r2SCAN+rVV10 gives (001)-oriented anatase-phase TiO2 with HCl adsorbed on its previously bare surface at an areal density of 10.9 nm⁻² (1.28 nm² slab cell) (remark: a rebuilt layer, which a real surface needn't reach; from a provisional projection; the starting surface has a lower form) a mean ICOHP for Cl-Ti pairs where the added Cl binds to 1 Ti of -4.13 eV and an ICOBI bond index of the Cl–Ti bonds, averaged over added Cl with Ti coordination number 1 of 0.87.